First-principles data

When PdAg (No. 221) is calculated with sX-LDA, the mean carrier speed at the Fermi energy is 13.75 10⁵ m/s.
When CuAuIn4 (No. 123) is calculated with DFT-r2SCAN, the lowest zone-center optical phonon frequency (negative if imaginary) is 67.23 1/cm.
We ran GFN1-xTB (tight binding) on HgPb3Se3Te (No. 160) and found that its cell volume per atom is 29.3 Å³ per atom.
When AlBN2 (No. 8) (+1.5% isotropic strain within the (001) plane) is calculated with rev-vdW-DF2 (remark: without LO-TO splitting), the top zone-centre optical mode is 1101 1/cm.
We ran DFT-r2SCAN on BaCa2SiO5 (No. 111) (remark: doubtful) and found that its hole effective mass m_h* harmonically averaged over directions is 0.898 m₀.
We ran LAK on Mn2CSb (No. 194) (constrained to the Nb2CSb lattice) and found that its density of states N(E) averaged over approximately E_F ± 0.2 eV is 0.668 states/eV per atom, its spin polarization near E_F is -5.97 % and its highest spin moment of any atom is 3.813 μ_B.
When Ag3BiTe4 (No. 139) is calculated with DFT-PBEsol, the bulk elastic modulus is 65 GPa.
When Hf2Cu2Si2AsP (No. 99) is calculated with DFT-PBEsol, the theoretical electronic band gap is 0.00 eV.